DFT results

r²SCAN run on Ca₂Ir₂O₇ [Fd3̄m] finished: maximum on-site magnetic moment = 0.19 μ_B, spontaneous magnetization = 0.08 T, spin polarization ratio at the Fermi energy (absolute value) = 51 %, magnetic energy difference ΔE = E_other − EFM (lowest-energy other order) = 4 meV per magnetic atom
r²SCAN run on TaWCoBi [Cmcm] finished: maximum on-site magnetic moment = 1.32 μ_B, spontaneous magnetization = 0.00 T, spin polarization ratio at the Fermi energy (absolute value) = 0.00 %, magnetic energy difference ΔE = E_other − EFM (lowest-energy other order) = -13.8 meV per magnetic atom